Formula & Symmetry & Case & Theory & Mean outward NN displacement Δr around the defect [angstrom] & Maximum displacement of a host atom from its unrelaxed position [angstrom] \\
\hline
WMoSSe3 & P3m1 & neutral Se-on-W antisite, under -2% of biaxial strain in the (0001) plane, 24-atom cell & PBE+D3(BJ) & 0.070 & 0.154 \\
rhombohedral CHfNZr & #160 & neutral point defect Hf(Zr), 28-atom supercell & PBE & -0.022 & 0.028 \\
trigonal Al2GaSb3 & #156 & neutral point defect v(Sb) (next to 4 Al), 24-atom supercell & PBEsol & -0.340 & 0.726 \\
trigonal Al2Ga3InSb6 & #156 & neutral point defect v(Al) (site 1 of 2), 36-atom supercell & PBEsol & -0.342 & 0.457 \\
cubic Ni3Sb4Zr3 & #220 & neutral point defect v(Ni), 40-atom supercell & r2SCAN & -0.054 & 0.076 \\
CdZn2S2Se & P3m1 & neutral S vacancy (next to 1 Cd and 3 Zn), 24-atom cell & PBEsol & -0.153 & 0.908 \\
alpha-IrNa2O3 & - & neutral point defect v(O) (site 2 of 2), 36-atom supercell & PBEsol & -0.006 & 0.188 \\
monoclinic Al2BGaN4 & #6 & neutral point defect v(N) (next to 4 Al), 32-atom supercell & r2SCAN+rVV10 & -0.005 & 0.102 \\
CeO2 & I41/amd & neutral Ce vacancy, 30-atom cell & LDA & 0.255 & 0.398 \\
cubic Co4NbTi & #216 & neutral point defect Ti(Nb), 24-atom supercell & PBEsol & -0.009 & 0.026 \\
trigonal CdS3Zn2 & #156 & neutral point defect v(S) (site 4 of 6), 36-atom supercell & PBE & -0.296 & 0.507 \\
trigonal AlAs4Ga3 & #156 & neutral point defect v(As) (site 4 of 4), 32-atom supercell & r2SCAN & -0.117 & 0.315 \\
orthorhombic Al3AsP2 & #21 & neutral point defect As(Al) (next to 2 As and 2 P), 24-atom supercell & PBEsol & 0.107 & 0.138 \\
rhombohedral AlAs5Ga4 & #160 & neutral point defect Ga(Al), 40-atom supercell & r2SCAN & 0.004 & 0.004 \\
orthorhombic GeSiW & #63 & neutral point defect Ge(Si), 36-atom supercell & PBEsol & 0.023 & 0.028 \\
tetragonal BaO3Ti & - & neutral point defect v(Ti), 40-atom supercell & PBEsol & 0.170 & 0.227 \\
monoclinic Se4VZr & #7 & neutral point defect Va(Se) (site 1 of 4), 24-atom supercell & PBEsol & 0.149 & 0.240 \\
W2Se3Te & P3m1 & neutral Te vacancy, 24-atom cell & rev-vdW-DF2 & -0.125 & 0.162 \\
Hf2S3Se & P3m1 & neutral S-on-Se antisite, 24-atom cell & PBE+D3(BJ) & -0.058 & 0.177 \\
Nb6BC3 & C2 & neutral Nb vacancy (site 4 of 4), 30-atom cell & r2SCAN & 0.102 & 0.602 \\
monoclinic GeO8Si3 & #5 & neutral point defect v(O) (site 4 of 4), 24-atom supercell & PBE & -0.312 & 0.723 \\
trigonal CHfN2Zr2 & #156 & neutral point defect v(N) (next to 6 Zr), 24-atom supercell & r2SCAN & 0.047 & 0.048 \\
TaNbN2 & P-6m2 & neutral Ta-on-Nb antisite, 36-atom cell & PBEsol & -0.011 & 0.013 \\
WNi & P4/mmm & neutral W vacancy, 32-atom cell & PBEsol & -0.035 & 0.085 \\